Computed values

Al2GeSiO7 (space group Cm), +1% biaxial strain in the (001) plane; DFT (r2SCAN); mean electron effective mass 0.45 m_e